{"compound": "InGaZnO4 in the amorphous state", "system": "O atom (bonded to 1 In and 2 Ga; 3.86 Å from the defect) at an O vacancy holding one H (charge -1; as H on metal; the missing O was bonded to 3 In and 1 Ga; nearest metals In at 2.1 Å, In at 2.3 Å, Ga at 2.4 Å, In at 2.6 Å and Ga at 3.7 Å)", "method": "LAK on r2SCAN geometries", "remark": "such values missed their lab check; a learned potential made the glass; metals trap two of the electrons, and in HSE06 such forms are almost never as stable as charge +1", "¹⁷O NMR quadrupolar coupling parameter C_Q [MHz]": 4.98}